Computed values

At the DFT (r2SCAN) level, triclinic Zn$_{2}$Si$_{2}$P$_{2}$SbAs (P1) shows an average distance d$_{avg}$ from Sb to the 4 nearest atoms of 2.565 Å.
At the DFT (r2SCAN) level, triclinic In$_{2}$GaAlSbP$_{3}$ (P1) shows an average distance d$_{avg}$ from Sb to the 4 nearest atoms of 2.689 Å.
According to DFT (r2SCAN), monoclinic In$_{4}$Al$_{2}$NSb$_{5}$ (Pm) has an average distance d$_{avg}$ from Sb to the 4 nearest atoms of 2.761 Å.
At the DFT (r2SCAN) level, monoclinic In$_{5}$N$_{2}$PSb$_{2}$ (Cm) shows an average distance d$_{avg}$ from Sb to the 4 nearest atoms of 2.782 Å.
According to DFT (r2SCAN), Hg3Ga3SbAs2Te3 (Cm) has an average distance d$_{avg}$ from Sb to the 4 nearest atoms of 2.715 Å and an average distance d$_{avg}$ from As to the 4 nearest atoms of 2.547 Å.
At the hybrid DFT (HSE06) level, monoclinic Rh$_{2}$SbAsSe$_{2}$ (P2$_{1}$) shows an average distance d$_{avg}$ from Sb to the 4 nearest atoms of 2.564 Å and an average distance d$_{avg}$ from As to the 4 nearest atoms of 2.482 Å.
At the DFT (r2SCAN) level, BeZnPb2SbPAs2 (P1) shows an average distance d$_{avg}$ from Sb to the 4 nearest atoms of 2.709 Å.